{"formula": "MgRh2PdB", "sg": "P2/m", "case": "gold substituting for palladium (Au_Pd), substituted fraction x = 1/6", "xc": "v2-sregTM", "density of states within about 0.4 eV of the Fermi level [states/eV per atom]": 0.728}
{"formula": "Ba2MgAl7", "sg": "P-4m2", "case": "neutral barium monovacancy (V_Ba), 30-atom host supercell", "xc": "r2SCAN-L", "density of states within about 0.4 eV of the Fermi level [states/eV per atom]": 0.352}
{"formula": "Ti6CoS2", "sg": "P31m", "xc": "GGA-PBEsol", "density of states within about 0.4 eV of the Fermi level [states/eV per atom]": 0.754}
{"formula": "Ti3TaWC5", "sg": "R3m", "xc": "r²SCAN", "density of states within about 0.4 eV of the Fermi level [states/eV per atom]": 0.283}